According to r2SCAN+rVV10, the reaction C3H9OSi* + H* → C3H10OSi at a full inhibitor layer of (diethylamino)trimethylsilane (bound by SiMe3(NEt2) + H* → SiC3H9* + C4H11N; 2.7 per nm²) on a-Al₂O₃ with a surface OH coverage of 7.2 per nm² (1.11 nm² cell) (remark: this method missed its lab check on layers' densities and losses; one patch of a glass that a learned potential made; the slab has a lower form) has an activation energy (E_act) of 0.47 eV, an energy of reaction to the adsorbed products of 0.30 eV, a ΔE_r (gaseous product desorbed) of 1.41 eV and a reaction energy for desorption of the gaseous product of 1.11 eV. At the HSE06 hybrid DFT level, polar orthorhombic (Pca21) ZrO2 with La on 12.5% of the cation sites and compensating vacancies on 3.12% of the O sites (stress-free, one quasi-random Zr28La4O62 cell) (remark: not checked against measurements; the polar phase is strongly distorted) shows a direction-averaged optical permittivity of 4.57. According to r2SCAN ΔSCF, the H–O complex (Hᵢ–Oᵢ) in monoclinic Ga₂O₃ (charge -1, atom: O with 1 H at 0.99 Å, 3 Ga at 1.90 to 2.14 Å and 4 O at 2.29 to 2.39 Å, part of the defect) (remark: such values missed their lab check) has a ΔE_B(O 1s) relative to the perfect-crystal O site average of -0.85 eV, an initial-state O 1s binding-energy shift with respect to the O site average in the pristine crystal of -1.42 eV and a final-state contribution to the O 1s core-level shift relative to the average over O sites in the perfect crystal of 0.57 eV. At the LAK + Boltzmann transport with a constant relaxation time level, PdTl₂ intermetallic (I4/mcm) (r2SCAN structure) (remark: the same calculation in r2SCAN missed its lab check on Hall coefficients for a constant mean free path; the mean Hall coefficient's sign depends on the scattering that is assumed) shows a weak-field ordinary Hall coefficient at 295 K with the magnetic field along the a axis of 0.246 ×10⁻¹⁰ m³/C, an ordinary Hall coefficient R_0 in the low-field limit (T = 295 K, H ∥ c, negative for electrons) of -0.921 ×10⁻¹⁰ m³/C and an orientation-averaged normal Hall coefficient at 295 K (low field, negative for n-type conduction) of -0.143 ×10⁻¹⁰ m³/C.